First-principles data

freestanding (100)-oriented tetragonal HfO2 (P42/nmc) thin film with a thickness of 8 cation layers, Miller indices referred to a 3.6 × 3.6 × 5.2 Å cell, 3 NH3 adsorbed per 37 Å² surface cell on each side
functional: r²SCAN+rVV10
remark: not checked against measurements; some molecules are loosely bound and turn easily; sensitive to the arrangement of H
average cation–NH2 bond length for NH2 coordinated to 1 cation on the lower-vacuum-level face: 2.14 Å
average Bader charge q(NH2) at sites with 1 nearest-neighbour cation on the face of lower vacuum level: -0.66 e
mean Bader charge of NH3 bound to no cations (at the face with the lower vacuum level): -0.01 e
average cation–NH3 bond length for NH3 coordinated to 1 cation on the lower-vacuum-level face: 2.31 Å
average Bader charge q(NH3) at sites with 1 nearest-neighbour cation on the face of lower vacuum level: 0.05 e
average bond length of 3-fold coordinated O at the surface with the lower vacuum level: 2.10 Å